Computed values

Compound  Symmetry  System  Theory  Result
Rh<sub>3</sub>Al<sub>2</sub>Pt<sub>22</sub>  P1, no. 1  closely spaced impurity pair  PBEsol  density of states within about 0.4 eV of the Fermi level 1.179 states/eV per atom
Nb<sub>2</sub>S<sub>3</sub>  C2/m, no. 12  -  SCAN+rVV10  density of states within about 0.4 eV of the Fermi level 0.374 states/eV per atom
HfRuPtSi2  I-4m2  Cu substituting for Pt, 1 in 5  vdW-DF3-opt1  density of states within about 0.4 eV of the Fermi level 0.413 states/eV per atom
Ta<sub>4</sub>VN<sub>5</sub>  P-6m2, no. 187  -  r²SCAN  density of states within about 0.4 eV of the Fermi level 0.074 states/eV per atom
ordered In<sub>0.5</sub>Ga<sub>0.5</sub>P  P4/mmm, no. 123  -  TPSS  density of states within about 0.4 eV of the Fermi level 0.460 states/eV per atom
Ni<sub>2</sub>AuSn<sub>4</sub>  R-3m, no. 166  cadmium at the gold position (CdAu), substitution level 1/4  r²SCAN+SOC  density of states within about 0.4 eV of the Fermi level 0.366 states/eV per atom
La<sub>6</sub>NbO<sub>12</sub>  R-3, no. 148  -  PBEsol  density of states within about 0.4 eV of the Fermi level 0.839 states/eV per atom
CaAuZn<sub>3</sub>  C2/c, no. 15  -  HSE12s  density of states within about 0.4 eV of the Fermi level 0.387 states/eV per atom
Mg<sub>9</sub>InGa<sub>2</sub>  P4/mmm, no. 123  silicon at the gallium position (SiGa), substitution level 1/8  LDA  density of states within about 0.4 eV of the Fermi level 0.365 states/eV per atom
VSb<sub>2</sub>Se<sub>4</sub>  P-1, no. 2  -  vdW-DF-C09  density of states within about 0.4 eV of the Fermi level 0.497 states/eV per atom; spin polarisation near the Fermi level 72.53 %; largest spin moment on one atom 2.599 μB
ZrSiP<sub>2</sub>  Pm, no. 6  tin at the silicon position (SnSi), 25% Sn doping  PBEsol  density of states within about 0.4 eV of the Fermi level 0.091 states/eV per atom
Pt<sub>4</sub>GaSn  P4/mmm, no. 123  cadmium at the gallium position (CdGa), substitution level 1/4  OFR2  density of states within about 0.4 eV of the Fermi level 0.370 states/eV per atom
Sn<sub>2</sub>Si<sub>5</sub>  P1, no. 1  boron at the silicon position (BSi) (site 10 of 10), substitution level 1/20  r²SCAN  density of states within about 0.4 eV of the Fermi level 0.095 states/eV per atom
Li<sub>5</sub>Tl<sub>2</sub>  R-3m, no. 166  cadmium at the thallium position (CdTl), substitution level 1/8  WC  density of states within about 0.4 eV of the Fermi level 0.355 states/eV per atom
tetra-auricupride (AuCu)  -  molybdenum at the copper position (MoCu), substitution level 1/16  r²SCAN  density of states within about 0.4 eV of the Fermi level 0.372 states/eV per atom
ordered Ga<sub>0.4</sub>Al<sub>0.6</sub>  R-3m, no. 166  neutral aluminum vacancy defect (VAl) (next to 6 Al and 6 Ga), calculated in a cell of 65 atoms  r²SCAN  density of states within about 0.4 eV of the Fermi level 0.357 states/eV per atom